Simulation summary

Task: estimate the DFT-PBEsol result for the band of the rock of CH3 bonded to N (the 3rd highest in wavenumber of 4 such; one mode per cell) at the reacting site after the step SiMe3(NMe2) → SiMe3* + NMe2* on bare α-quartz SiO2(0001) surface, dangling bonds closed by siloxane bridges (in-plane cell area of 1.4 nm²) (remark: not checked against measurements; the product may have lower forms; rough, from few k-points).
Answer: infrared intensity (per cell, summed over both in-plane directions) 1.7 km/mol